Simulation summary

formula & space group & method & net magnetic moment μ [Bohr magnetons per atom] \\
\hline
CsGd$_2$CuTeS$_3$ & Cmcm, #63 & r2SCAN+rVV10 & 0.00 \\
La$_4$ZnGe$_3$ & Pmm2, #25 & r2SCAN meta-GGA & 0.22 \\
ordered FeTe$_{0.25}$Se$_{0.75}$ & Amm2, #38 & r2SCAN+rVV10 & 0.00 \\
Gd3Pt2Si4 & C2/m & r2SCAN meta-GGA & 0.00 \\